Formula, Case, Method, Remark, ΔH_298K for the reaction [eV]
reaction Mo(PhEt)2(g) + 16 H2O(g) → Mo(s) + 16 CO(g) + 26 H2(g), PhEt: ethylbenzene, CCSD(T) with measured sublimation enthalpies, -, 19.57
the reaction RhH(PF3)4(g) → Rh(s) + 4 PF3(g) + 1/2 H2(g), -, ωB97M(2) with measured sublimation enthalpies, the same calculation in ωB97M-V missed its lab check, 2.12